formula; space group; functional; crystal density [g/cm³]; energy above the lowest-energy combination of other phases [meV per atom]; atomization energy per atom [eV per atom]; DOS at the Fermi level [per eV per atom]
tetragonal LiBi₃; P4/mmm; r²SCAN+rVV10; 9.20; 43; 2.48; 0.43